First-principles data

- Ga3AlP4 [P-43m], As on Ga's site, an ordered alloy: HSE (remark: this charge state isn't settled) distance from the As atom to its nearest neighbour, P (charge -1) 2.43 Å, displacement of the As atom from the lattice site (charge -1) 0.20 Å